TiI4 adsorbed on the bare (0001) facet of Ru, 0.99 intact molecules per nm² | r²SCAN+rVV10 (remark: partly dissociated, with a bond stretched by over 18%; at best metastable, as a reacted form is lower in r2SCAN+rVV10) | deformation energy of the surface: 0.14 eV | deformation energy of the adsorbate: 3.41 eV | interaction energy of the deformed adsorbate and surface: -9.38 eV | nonlocal dispersion term of the adsorption energy: -1.25 eV | zero-point energy change on adsorption: 0.00 eV | highest harmonic wavenumber of the adsorbate: 300 cm-1
the gas-phase dissociative electron attachment e⁻ + MgCpH → MgCp + H⁻ | r²SCAN-D4//ωB97X-D3(BJ) (remark: not checked against measurements) | thermochemical threshold energy at 0 K: 2.22 eV
the reaction CuH* → Cu* + H* on Cu(111) | r²SCAN+rVV10//rev-vdW-DF2 (remark: this method puts whole depositions too far uphill) | reaction energy (each species adsorbed separately): -0.21 eV
zincblende SiGe, Pd_Si defect, ordered-alloy cell, N↑ − N↓ equivalent to 1 μB with defect charge +1 and 0 μB with defect charge 0 | DFT-HSE06 (remark: the same atoms are lower as another defect; the spin is unsure; such energies were too low in their lab check) | vertical emission energy if radiative (electron capture at charge +1): 0.74 eV | vertical photoionization energy (electron release from charge 0): 0.99 eV | vertical emission energy if radiative (hole capture at charge 0): 0.10 eV | vertical photoionization energy (hole release from charge +1): 0.36 eV
the reaction Ni(tmeda)Cl* → NiCl* + tmeda* on Si-terminated NiSi2(111), tmeda: tetramethylethylenediamine | rev-vdW-DF2 (remark: the barrier may be far too high, as the path may not begin at the reactant's lowest pose) | Ni-N distance in the transition state (breaking bond): 2.36 Å | magnitude of the transition state's imaginary frequency (rigid slab): 61 cm-1 | net Bader charge on the adsorbate in the transition state: -0.54 e | zero-point correction to the forward barrier: -0.02 eV
scission of CH3CHCH* into CH2CHCH* and H* on the (011) face of IrSi terminated by Si (axes b < a < c) | rev-vdW-DF2 (remark: not checked against measurements) | reaction energy (each species adsorbed separately): -0.21 eV
a free-standing (11-20) film of 5 cation layers cut from α (corundum, R-3c) Ga2O3, indexed on a 5.0 × 5.0 × 13.4 Å cell, bare | PBEsol on r²SCAN+rVV10 geometries (remark: not checked against measurements) | surface energy (mean of both faces): 1.5 J/m2 | energy relative to the bulk β (C2/m) phase: 375.6 meV per cation | energy of the crystal that it was cut from relative to the bulk β (C2/m) phase: 24.7 meV per cation | magnitude of the difference between its faces' vacuum levels: 0.01 eV
polar Pca2₁ orthorhombic Hf0.5Zr0.5O2, ε = -1% (biaxial), (111) film, Hf16Zr16O64 SQS supercell, uniform P reversal, oxygen moving across the cation planes via a Pbcm structure | r²SCAN+rVV10 | volume per cation site (at the transition state): 32.51 Å³ | calculated band gap (at the transition state): 4.7 eV
oxygen vacancy near the a-HfO2/a-InGaZnO4 interface, 1.5 Å into the amorphous HfO2 from interface 2, total charge +1, reaction: H in the O vacancy → the vacancy + H on a nearby anion | DFT-r2SCAN (remark: one path at one site in one model; not checked against measurements) | forward barrier: 1.03 eV | reverse barrier: 0.79 eV | reaction energy (final less initial state): 0.24 eV
Hf single atom + V_S(top) in free-standing 1T-PtS2 monolayer | RPBE on r²SCAN+rVV10 geometries (remark: not checked against measurements; assumes that the spin changes freely; a lower state that displaces an atom of the sheet isn't counted; a site away from the opening is lower) | barrier to pass through the sheet from its deepest site: 3.46 eV
amorphous In-Zn oxide (In:Zn = 5:1), O atom (bonded to 3 In; to 4 In without the defect; 3.23 Å from the defect) at interstitial H (charge +1; as a hydroxyl; nearest metals Zn at 2.2 Å, In at 2.5 Å, In at 2.5 Å, Zn at 2.7 Å and In at 2.8 Å) | DFT-r2SCAN (remark: such values missed their lab check; a learned potential made the glass) | quadrupole coupling C_Q of ¹⁷O: 5.22 MHz | field-gradient asymmetry η: 0.33
Rh atom inserted into amorphous HfO2, averaged over cells with only the lowest-energy site of each counted | DFT-r2SCAN (remark: not checked against measurements; a learned potential made the glass) | transition level above valence band (+3/+1): 1.38 eV | transition level above valence band (+1/0): 2.83 eV | transition level above valence band (0/-1): 2.99 eV
hexagonal Pt2B (P6_3/mmc, no. 194), r2SCAN-relaxed structure | HSE06 + Boltzmann transport with a constant mean free path (remark: not checked against measurements; the lattice has imaginary phonons at 295 K in one or more functionals) | transverse orbital magnetoresistance Δρ/ρ (averaged over three axes, with field times mean free path at 100 T nm): 0.79 % | transverse orbital magnetoresistance Δρ/ρ (averaged over three axes, with field times mean free path at 1000 T nm): 26 % | longitudinal orbital magnetoresistance Δρ/ρ (averaged over three axes, with field times mean free path at 100 T nm): 0.28 % | longitudinal orbital magnetoresistance Δρ/ρ (averaged over three axes, with field times mean free path at 1000 T nm): 7.5 %
amorphous InGaZnO4 with a low mass density of 5.53 g cm⁻³, O atom (bonded to 2 Ga and 1 Zn; 2.84 Å from the defect) at an O vacancy holding one H (charge +1; as H on metal; the missing O was bonded to 3 In and 1 Ga; nearest metals Ga at 1.9 Å, In at 2.3 Å, In at 2.4 Å, In at 2.5 Å and In at 3.0 Å) | DFT-r2SCAN (remark: not checked against measurements; a learned potential made the glass; without the cell's charged background, about 0.2 eV higher per unit of positive charge; with the core hole its sign may differ) | initial-state O 1s binding-energy shift (relative to its element's mean in the defect-free film): 0.32 eV | initial-state O 1s binding-energy shift (relative to the same atom without the defect): 0.16 eV
gas-phase dissociation ZnMe2(NMe3) → ZnMe(NMe3) + CH3 | B2GP-PLYP-D3(BJ)//ωB97X-D3(BJ) (remark: not checked against measurements) | bond dissociation energy at 0 K: 3.10 eV
Mo(NH2)(CO)4 adsorbed on the Mo/N-terminated (001) surface of β-Mo2N | rev-vdW-DF2 | net Bader charge on the adsorbate: -2.05 e | work function change on adsorption (one adsorbate per 1.62 nm²): 0.58 eV | highest harmonic wavenumber of the adsorbate: 3426 cm-1
reaction Rh(C2H4)2(Cp)* + O* → Rh(cyclo[CCHCHCHCH])(C2H4)2* + OH* on Rh(111) precovered with 5.1 O per nm², slab cell with a surface area of 1.57 nm² | RPBE//rev-vdW-DF2 (remark: the clean surface's cell may differ in width) | energy of the transition state less that on the clean surface, both relative to the gas: 0.20 eV
hcp Ru(0001) with a thin TiN capping layer generated by melt-quench, 43 atoms/nm² layer, averaged over 2 samples, 101 Å² surface cell | r²SCAN + Boltzmann transport (remark: this method missed its lab check; a learned potential made the layer; so thin a layer can crystallize, which makes the result depend on the cell) | diffuseness 1 - p of electron scattering (share of drift momentum lost, 0 if specular): 0.670 | added resistivity times thickness per surface of a thick film: 4.80 μΩ cm nm
adsorbate-free In2O3(111) in the bixbyite structure, S atom (in C2H5S; bonded to C, and to 2 In of the surface) of reacted EtSH (split into C2H5S (on In) and H (on O)), surface coverage 0.56 nm⁻² | HSE06 ΔSCF on r²SCAN+rVV10 geometries (remark: not checked against measurements; other products may be lower) | core-level S 2p3/2 binding-energy shift (relative to S bonded to H and C in gaseous EtSH): -2.15 eV
the gas-phase dissociative electron attachment e⁻ + RhCl(CO)3 → Rh(CO)3⁻ + Cl | PBE0-D3(BJ)//ωB97X-D3(BJ) (remark: not checked against measurements) | thermochemical threshold energy at 0 K: 1.29 eV
LaAuBi2 (P4/nmm), r2SCAN structure | DFT-HSE06 (remark: without dispersion, so weakly bound layers or chains may lie too far apart) | ballistic conductance per area (across the (001) plane): 0.222 ×10¹⁵ S/m² | ballistic conductance per area (across the (100) plane): 0.404 ×10¹⁵ S/m² | ballistic conductance per area (across the (110) plane): 0.359 ×10¹⁵ S/m² | ballistic conductance per area (across the (101) plane): 0.387 ×10¹⁵ S/m² | ballistic conductance per area (across the (111) plane): 0.351 ×10¹⁵ S/m²
adsorbate-free Si(001)-(2×1) with one Sb atom immediately below the reaction site, reaction GeH4(g) → GeH3* + H* (dissociative adsorption) at the two atoms of one dimer (bare Si and bare Si), in-plane supercell area 2.36 nm² | transition-state theory on rev-vdW-DF2//r²SCAN+rVV10 (remark: r2SCAN+rVV10 missed its lab check on barriers; a barrierless path may exist) | log10 of the rate constant of crossing the barrier in s⁻¹ (from the adsorbed state, 800 °C): 10.3
2,2,6,6-tetramethyl-3,5-heptanedione (enol) adsorbed on bare Co(0001), 0.68 intact molecules per nm² | rev-vdW-DF2 | shortest bond from adsorbate C to surface Co: 2.01 Å
monoclinic hafnium oxide, H_i-Sn_Hf complex, charge +1, atom: O with 1 H at 0.98 Å, 1 Sn at 2.17 Å and 2 Hf at 2.20 to 2.27 Å, 1.0 Å from the defect | PBEsol ΔSCF on r²SCAN geometries (remark: such values missed their lab check) | core-level O 1s binding-energy shift (relative to the same site in the perfect crystal): 2.42 eV | core-level O 1s binding-energy shift (relative to the mean over O's sites in the perfect crystal): 2.18 eV
dissociation of adsorbed AlH2F into AlHF* and H* on Al-terminated RuAl(100) | harmonic transition-state theory on optB88-vdW//rev-vdW-DF2 (remark: the same calculation in rev-vdW-DF2 missed its lab check on barriers) | log10 of the forward rate constant in s⁻¹ (200 °C): 2.9 | log10 of the forward rate constant in s⁻¹ (300 °C): 4.8 | log10 of the forward rate constant in s⁻¹ (400 °C): 6.1 | log10 of the backward rate constant in s⁻¹ (300 °C, per site at unit coverages): 8.5 | log10 of the reaction probability per collision from the gas (300 °C): 0.0
fcc iridium (111) junction with a 2-atomic-plane hcp ruthenium (0001) liner, layer sequence from the bottom, maximum strain of 0.4%, close-packed rows unrotated, leads aligned with each other | PBEsol + Landauer transport (remark: the same calculation in r2SCAN missed its lab check on sharp joins of pure metals; an idealized interface) | specific resistance: 0.291 fΩ m² | mean electron reflection probability: 35.8 % | Landauer conductance per area: 1.232 ×10¹⁵ S/m²
gas-phase oxidative-addition pathway from RhCl(CO)2 + CH3CH2I to Rh(C2H5)ClI(CO)2 | CCSD(T)//ωB97X-D3(BJ) (remark: the same calculation in ωB97M-V missed its lab check on activation energies; backside and radical paths weren't searched; its basis overbinds saddles with such heavy atoms, so the barrier is probably too low) | activation enthalpy at 298 K (from separated reactants, singlet path): -3.7 kJ/mol
missing O atom near the interface of amorphous SiO2 with amorphous InGaZnO4, atomistic model 2, z = 4.4 Å into a-InGaZnO4 (z = 0 at interface 2), bonding neighbors: 1 Ga, 1 In, 1 Zn | DFT-HSE06 (remark: one site in one model) | net spin moment (charge state +1): 1 μB | shortest distance across the vacancy, Ga-Zn (charge state +1): 3.17 Å | largest Hirshfeld spin of one atom, on Ga (charge state +1): 0.28 μB
oxygen interstitial near the heterointerface of an amorphous HfO2 film on amorphous In3GaZn2O8, 1.0 Å into the amorphous HfO2 from interface 1, bonded to 1 In + 2 O at charge +2, bonded to 1 Hf + 1 In + 1 Zn at charge -2 | DFT-HSE06 (remark: one site in one model; the glass itself may hold the carrier; this method missed its lab check) | transition level above valence band of amorphous In3GaZn2O8 (0/-2): 1.60 eV | transition level below conduction band of amorphous In3GaZn2O8 (0/-2): 0.67 eV | transition level above valence band of amorphous HfO2 (0/-2): 2.02 eV | transition level below conduction band of amorphous HfO2 (0/-2): 3.53 eV
amorphous In-Ga-Zn oxide (In:Ga:Zn = 1:1:2), O atom (bonded to 1 In, 1 Ga and 2 Zn; 2.74 Å from the defect) at interstitial H (charge -1; as a hydroxyl; nearest metals Ga at 2.3 Å, Zn at 2.4 Å, Zn at 2.5 Å, Zn at 2.5 Å and In at 3.1 Å) | LAK on r²SCAN geometries (remark: such values missed their lab check; a learned potential made the glass; it may ionize in a larger cell; metals trap two of the electrons, and in HSE06 such forms are almost never as stable as charge +1) | quadrupole coupling C_Q of ¹⁷O: -2.12 MHz
gas-phase reaction VH4 + NH3 → VH3(NH2) + H2 | ωB97M(2)//PBE0-D3(BJ) (remark: not checked against measurements; the reactants first form a complex; the barrier from the reactants' complex may be much higher) | activation enthalpy at 298 K (one step, from separated reactants): -61.1 kJ/mol
fluorinated monoclinic ZrO2(-111), with 18.0 F per nm², reaction ZrCl2* + 2 F* → Zr vacancy + ZrF2Cl2(g) at a top Zr atom (originally bonded to already come out onto the surface, 6.4 Å from its site, and has 6 F), in a rebuilt form of the surface, 1.33 nm² cell | ωB97M-V//r²SCAN+rVV10 (remark: not checked against measurements; the surface has many rebuilt forms, and lower ones may exist; the surface is metastable, as it has a lower form) | desorption energy of the etch product: 2.48 eV